First-principles data

When RbBiNb2O7 (Pmc2_1) is calculated with r2SCAN, the mean electron mass is 0.88 m_e.

We ran HSE06 on Ba4BiTe2Br (I4/mmm) and found that its calculated band gap is 1.02 eV.

We ran r2SCAN on Sr2PdZn4Ga3 (P-4m2) and found that its reflectance (450 nm) is 55 %, its reflectance (550 nm) is 64 %, its reflectance (633 nm) is 61 % and its reflectance (650 nm) is 61 %.

When Ag6BiCl12 (R-3) is calculated with r²SCAN+rVV10, the magnetisation is 0.018 T and the spin polarisation at Fermi level is 0.0 %.

We ran r²SCAN+rVV10 on K3MgIn3Cl8 (R-3m) and found that its electron density of states mass is 4.5 m_e, its effective density of conduction states at 300 K is 2.4e+20 per cm³, its distance to the next conduction band is 0.00 eV, its hole mass is 2.4 m_e, its hole density of states mass is 6.7 m_e and its effective density of valence states at 300 K is 4.4e+20 per cm³.

We ran r²SCAN shifted to the HSE06 gap on BaSr2WN4 (Pmn2_1) and found that its refractive index at long wavelengths is 2.23, its electronic permittivity is 4.98, its refractive index at 589 nm is 2.34, its birefringence at long wavelengths is 0.029, its birefringence at 589 nm is 0.037 and its Abbe number is 15.

We ran r2SCAN on La2ScRh4Ga3 (P-4m2) and found that its electrons per atom (filled shells, Rh 4d) is 8.4, its band centre from the Fermi level (filled shells, Rh 4d) is -2.50 eV, its electrons per atom (filled shells, Ga 4s) is 1.2, its band centre from the Fermi level (filled shells, Ga 4s) is -6.87 eV, its electrons per atom (filled shells, Ga 4p) is 2.1 and its band centre from the Fermi level (filled shells, Ga 4p) is -2.73 eV.

We ran r2SCAN on Ba3Cu3Si2 (R-3m) and found that its mean interband ε2 from 800 to 2500 nm is 14.